Calculated properties

1. Mn2As2Se5S3 (space group No. 1): DFT-LDA (remark: doubtful: it includes the strain energy of another functional's geometry) alloy formation enthalpy from the C2/m parent compounds MnAsSe4 and MnAsS4 8.573 meV/atom